Calculated properties

## ordered MgSn0.5Si0.5As2 (space group I-4), In_Mg defect (site 2 of 2), 1 in 10
HSE06 results
remark: doubtful: the k-mesh, or the interpolation on it, may be too coarse
ΔE_sub: 1.56 eV

## FePd2O6, Ni substituting for Pd in a sheet, 1 in 8
LDA results
remark: doubtful: it includes the strain energy of another functional's geometry
ΔE_sub: -1.87 eV

## MgO6PoSr2 (space group C2/m), Bi_Po defect, 1 in 4
LDA results
remark: doubtful: it includes the strain energy of another functional's geometry
ΔE_sub: 0.60 eV

## In2NiTe4 (space group I-4), Sb_Te defect, 1 in 20
PET-OMat-S (machine-learned potential) results
ΔE_sub: 0.64 eV

## I6K2ScTl (space group R3), Br_I defect (site 2 of 2), 1 in 24
PBEsol results
ΔE_sub: -0.49 eV

## AsCuLi2S4 (space group I-42m), Cd_Li defect, 1 in 8
LDA results
remark: doubtful: it includes the strain energy of another functional's geometry
ΔE_sub: 1.44 eV

## ordered MgPb2S1.5Se1.5 (space group P1), Sb_S defect (site 2 of 3), 1 in 6
PBEsol results
ΔE_sub: 2.10 eV

## CoPtNi2 (space group P4mm), Ir substituting for Pt, 1 in 8
r²SCAN results
ΔE_sub: 0.41 eV

## ordered SnSe1.5Te0.5 (space group Pm), Sb_Sn defect (next to 5 Se and 1 Te), 1 in 8
optB86b-vdW results
remark: doubtful: it includes the strain energy of another functional's geometry
ΔE_sub: 0.55 eV

## AlN7Sc5Y (space group Cm), P_N defect (site 2 of 7), 1 in 14
rev-vdW-DF2 results
remark: doubtful: it includes the strain energy of another functional's geometry
ΔE_sub: 2.35 eV

## Ag2HgGeSTe3 (space group Cm), Cl substituting for S, 1 in 4
HSE06 results
remark: doubtful
ΔE_sub: 0.13 eV

## AlN2Zr3 (space group P63/mmc), O_N defect, 1 in 12
AM05 results
remark: doubtful: it includes the strain energy of another functional's geometry
ΔE_sub: -1.33 eV

## O6Ra2SbSc (space group Fm-3m), Hf_Sc defect, 1 in 4
r²SCAN results
remark: doubtful
ΔE_sub: 1.41 eV

## Ge2IrPd3Si2 (space group Pm), Sn_Ge defect (site 1 of 2), 1 in 8
HSE06 results
remark: doubtful: it includes the strain energy of another functional's geometry
ΔE_sub: 0.30 eV

## Ba2Cd (space group I4/mmm), Al_Cd defect, 1 in 9
HSE06 results
ΔE_sub: 0.37 eV

## LaCr4Cu3O12 (space group Im-3), N substituting for O, 1 in 24
PBEsol results
ΔE_sub: 3.06 eV

## Al2As5Ga5Sb2 (space group P1), Sn_Ga defect (site 1 of 5), 1 in 10
PBEsol results
remark: doubtful
ΔE_sub: 1.02 eV

## RuTa2 (space group P-3m1), Hf_Ta defect (next to 5 Ru and 3 Ta), 1 in 24
MACE-MPA-0 (machine-learned potential) results
ΔE_sub: -0.24 eV

## rock-salt CdS (space group Fm-3m), Ti substituting for Cd, 1 in 27
vdW-DF-C09 results
remark: doubtful: it includes the strain energy of another functional's geometry
ΔE_sub: -1.79 eV

## NNi3 (space group P6322), Mg_Ni defect, 1 in 18
MACE-MPA-0 (machine-learned potential) results
ΔE_sub: -0.65 eV

## Pb4S4SeSn (space group C2), In_Sn defect, 1 in 5
PET-OMAD-S (machine-learned potential) results
ΔE_sub: 0.06 eV

## Li3O12SrTa4 (space group Im-3), Cu_Li defect, 1 in 6
r²SCAN results
ΔE_sub: 3.53 eV

## Cu5Si (space group Cm), Al substituting for Si, 1 in 6
HSE06 results
ΔE_sub: -0.56 eV

## Hf4NiAl (space group I422), Ge substituting for Al, 1 in 4
PET-OMat-S (machine-learned potential) results
ΔE_sub: -1.15 eV

## LiRhSnZr (space group F-43m), Ni_Rh defect, 1 in 8
AM05 results
remark: doubtful: it includes the strain energy of another functional's geometry
ΔE_sub: 1.64 eV

## Ba8CuPd3 (space group R-3m), Pt_Pd defect, 1 in 6
PBEsol results
ΔE_sub: -0.65 eV

## AuCa2Pt (space group Amm2), La_Ca defect (next to 4 Au and 3 Pt), 1 in 12
r2SCAN+SOC results
remark: doubtful: it includes the strain energy of another functional's geometry
ΔE_sub: -0.45 eV

## InPd2S3 (space group P-3m1), C_S defect, 1 in 18
PET-MAD-S 1.6 (machine-learned potential) results
ΔE_sub: 3.89 eV

## CdGa4O7 (space group C2/c), Hg_Ga defect (site 2 of 2), 1 in 8
HSE06 results
remark: doubtful: it includes the strain energy of another functional's geometry
ΔE_sub: 6.72 eV

## Br2I4NbRb2 (space group C2/m), Se_I defect (3-fold site), 1 in 16
PBEsol results
ΔE_sub: 0.20 eV

## NbNi3Se4 (space group P-43m), Pt_Ni defect, 1 in 12
PET-OMat-S (machine-learned potential) results
ΔE_sub: 0.15 eV

## ordered CuIn0.75Ga0.25O2 (space group P2/m), S_O defect (site 3 of 4), 1 in 16
r2SCAN+D4 results
remark: doubtful: it includes the strain energy of another functional's geometry
ΔE_sub: 2.56 eV